Calculated properties

crystal; space group; system; theory; remark; highest phonon wavenumber at q = 0 (without LO–TO splitting) [cm⁻¹]
KMgH3; Pm-3m; +1.5% biaxial strain in the (001) plane; SevenNet-l3i5 (machine-learned potential); without LO-TO splitting; 970